(110) AlCuNi2 surface [#47], 8.2 Å thick film; r²SCAN; surface energy γ: 1.8 J/m²